Calculated properties

Ni2IrSi [P4/mmm], 193Ir Mössbauer spectrum / DFT-r2SCAN / quadrupole splitting ΔEQ of Ir: -3.49 mm/s / Vzz(Ir): -22.6 ×10²¹ V/m² / EFG asymmetry (Ir): 0.00
Cs5Au2OI [Immm], 197Au Mössbauer effect / r²SCAN+rVV10 / quadrupole splitting ΔEQ of Au: 0.18 mm/s / Vzz(Au): 1.72 ×10²¹ V/m² / EFG asymmetry (Au): 0.17
BaCaAgAu [Amm2], 197Au Mössbauer effect / DFT-r2SCAN / quadrupole splitting ΔEQ of Au: -1.91 mm/s / Vzz(Au): -16.6 ×10²¹ V/m² / EFG asymmetry (Au): 0.72
Ti5IrGa2 [I4/mmm], 193Ir Mössbauer effect / DFT-r2SCAN / quadrupole splitting ΔEQ of Ir: 3.82 mm/s / Vzz(Ir): 24.8 ×10²¹ V/m² / EFG asymmetry (Ir): 0.00
LaYNiIr [Amm2], 193Ir Mössbauer effect / DFT-r2SCAN / quadrupole splitting ΔEQ of Ir: -2.40 mm/s / Vzz(Ir): -14.1 ×10²¹ V/m² / EFG asymmetry (Ir): 0.82
CaYIr4 [F-43m], 193Ir Mössbauer spectrum / DFT-r2SCAN / quadrupole splitting ΔEQ of Ir: -3.24 mm/s / Vzz(Ir): -21.0 ×10²¹ V/m² / EFG asymmetry (Ir): 0.00
BaCaAg2Au2 [P-3m1], 197Au Mössbauer effect / DFT-r2SCAN / quadrupole splitting ΔEQ of Au: 1.91 mm/s / Vzz(Au): 18.0 ×10²¹ V/m² / EFG asymmetry (Au): 0.00
AuP2 [Cmmm], 197Au Mössbauer spectrum / DFT-r2SCAN / quadrupole splitting ΔEQ of Au: 3.97 mm/s / Vzz(Au): 37.2 ×10²¹ V/m² / EFG asymmetry (Au): 0.18
Cs5Au2Po [I4/mcm], 197Au Mössbauer effect / DFT-r2SCAN / quadrupole splitting ΔEQ of Au: -1.41 mm/s / Vzz(Au): -12.3 ×10²¹ V/m² / EFG asymmetry (Au): 0.70
La6RuIrAu2 [P21/c], 193Ir Mössbauer effect / DFT-r2SCAN / quadrupole splitting ΔEQ of Ir: 1.66 mm/s / Vzz(Ir): 10.2 ×10²¹ V/m² / EFG asymmetry (Ir): 0.59
La3IrSb [Pnma], 193Ir Mössbauer effect / r²SCAN+rVV10 / quadrupole splitting ΔEQ of Ir: 7.28 mm/s / Vzz(Ir): 47.2 ×10²¹ V/m² / EFG asymmetry (Ir): 0.08
SrAgIrF6 [P-31c], 193Ir Mössbauer effect / DFT-r2SCAN / quadrupole splitting ΔEQ of Ir: -1.06 mm/s / Vzz(Ir): -6.85 ×10²¹ V/m² / EFG asymmetry (Ir): 0.00
SrPtAuIn2 [P4/nmm], 197Au Mössbauer effect / DFT-r2SCAN / quadrupole splitting ΔEQ of Au: 0.96 mm/s / Vzz(Au): 9.08 ×10²¹ V/m² / EFG asymmetry (Au): 0.00
Ir2InB2 [I4/mmm], 193Ir Mössbauer effect / DFT-r2SCAN / quadrupole splitting ΔEQ of Ir: -0.77 mm/s / Vzz(Ir): -4.98 ×10²¹ V/m² / EFG asymmetry (Ir): 0.00
CuAuAl2Se4 [I-42m], 197Au Mössbauer effect / DFT-r2SCAN / quadrupole splitting ΔEQ of Au: -0.58 mm/s / Vzz(Au): -5.51 ×10²¹ V/m² / EFG asymmetry (Au): 0.00
Ba3IrIn3 [C2/m], 193Ir Mössbauer effect / DFT-r2SCAN / quadrupole splitting ΔEQ of Ir: -3.11 mm/s / Vzz(Ir): -20.1 ×10²¹ V/m² / EFG asymmetry (Ir): 0.07
MgIrNbO6 [P42nm], 193Ir Mössbauer effect / DFT-r2SCAN / quadrupole splitting ΔEQ of Ir: 3.88 mm/s / Vzz(Ir): 25.0 ×10²¹ V/m² / EFG asymmetry (Ir): 0.22
AgAuZn [P63/mmc], 197Au Mössbauer effect / DFT-r2SCAN / quadrupole splitting ΔEQ of Au: 0.95 mm/s / Vzz(Au): 8.95 ×10²¹ V/m² / EFG asymmetry (Au): 0.00
Cs3AuF6 [P4/mnc], 197Au Mössbauer effect / DFT-r2SCAN / quadrupole splitting ΔEQ of Au: -3.08 mm/s / Vzz(Au): -29.0 ×10²¹ V/m² / EFG asymmetry (Au): 0.00
Zr5AuZn4 [P4/mmm], 197Au Mössbauer effect / DFT-r2SCAN / quadrupole splitting ΔEQ of Au: -1.82 mm/s / Vzz(Au): -17.2 ×10²¹ V/m² / EFG asymmetry (Au): 0.00
Sc3Ir2In [P4/mmm], 193Ir Mössbauer spectrum / DFT-r2SCAN / quadrupole splitting ΔEQ of Ir: 1.71 mm/s / Vzz(Ir): 11.1 ×10²¹ V/m² / EFG asymmetry (Ir): 0.00
Y2Au6Ga [P-3m1], 197Au Mössbauer effect / DFT-r2SCAN / quadrupole splitting ΔEQ of Au: -0.79 mm/s / Vzz(Au): -7.31 ×10²¹ V/m² / EFG asymmetry (Au): 0.35
Hf4IrBi2 [I4/mcm], 193Ir Mössbauer effect / DFT-r2SCAN / quadrupole splitting ΔEQ of Ir: -0.24 mm/s / Vzz(Ir): -1.54 ×10²¹ V/m² / EFG asymmetry (Ir): 0.00
Cu8AuZn4 [Pmm2], 197Au Mössbauer effect / DFT-r2SCAN / quadrupole splitting ΔEQ of Au: 2.30 mm/s / Vzz(Au): 21.7 ×10²¹ V/m² / EFG asymmetry (Au): 0.02
Ba5IrAg [C2/c], 193Ir Mössbauer effect / DFT-r2SCAN / quadrupole splitting ΔEQ of Ir: -1.02 mm/s / Vzz(Ir): -6.19 ×10²¹ V/m² / EFG asymmetry (Ir): 0.64
CoIrTe6 [R-3], 193Ir Mössbauer effect / DFT-r2SCAN / quadrupole splitting ΔEQ of Ir: -0.28 mm/s / Vzz(Ir): -1.84 ×10²¹ V/m² / EFG asymmetry (Ir): 0.00
KAuZrSe3 [P21/m], 197Au Mössbauer spectrum / r²SCAN+rVV10 / quadrupole splitting ΔEQ of Au: -0.76 mm/s / Vzz(Au): -6.98 ×10²¹ V/m² / EFG asymmetry (Au): 0.45
Fe3IrPd12 [P4/mmm], 193Ir Mössbauer effect / DFT-r2SCAN / quadrupole splitting ΔEQ of Ir: -0.87 mm/s / Vzz(Ir): -5.63 ×10²¹ V/m² / EFG asymmetry (Ir): 0.00
CoIrPt [I4mm], 193Ir Mössbauer effect / DFT-r2SCAN / quadrupole splitting ΔEQ of Ir: 0.70 mm/s / Vzz(Ir): 4.57 ×10²¹ V/m² / EFG asymmetry (Ir): 0.00
Sc4IrPt5 [C2/m], 193Ir Mössbauer effect / DFT-r2SCAN / quadrupole splitting ΔEQ of Ir: -4.12 mm/s / Vzz(Ir): -26.6 ×10²¹ V/m² / EFG asymmetry (Ir): 0.14
La2IrAl3 [R-3m], 193Ir Mössbauer effect / DFT-r2SCAN / quadrupole splitting ΔEQ of Ir: 0.82 mm/s / Vzz(Ir): 5.35 ×10²¹ V/m² / EFG asymmetry (Ir): 0.00
HfTi2IrAu2Al3 [Amm2], 193Ir Mössbauer spectrum / DFT-r2SCAN / quadrupole splitting ΔEQ of Ir: -2.29 mm/s / Vzz(Ir): -14.7 ×10²¹ V/m² / EFG asymmetry (Ir): 0.26